Computed values

Crystal; Space group; System; Theory; Result
Zn2SSe; Pmc21; (010) surface, 6.7 Å film; PBE+D3(BJ); valence band maximum below the vacuum level 5.61 eV
TiHf2S6; No. 12; -; PBE+D3(BJ); mean interlayer distance 5.694 Å
AlGa2N2P; No. 8; substitutional mercury on the gallium site (site 2 of 4), with 25% mercury; r²SCAN; "a-axis lattice constant 17.51 Å; lattice constant b 3.398 Å; c-axis length 5.871 Å; mean distance between the dopant and its 4 nearest neighbours 2.313 Å; ΔV_atom/V_atom 4.716 %"
Al4PSbAs2; No. 82; -; r²SCAN; "a-axis lattice constant 5.751 Å; c-axis length 11.48 Å"